When cubic BAsO4 in F-43m, #216 is calculated with DFT-r2SCAN, the formation energy per atom is -1.59 eV/atom. When MnCo3Ni in Cm is calculated with DFT-PBEsol (remark: doubtful), the formation energy per atom is 0.04 eV/atom.